Fe6BGe2 (P-62m), neutral Fe vacancy (13-fold site), 27-atom cell, from the pure elements | vdW-DF-cx (remark: doubtful: it includes the strain energy of another functional's geometry) | formation energy: 0.8 eV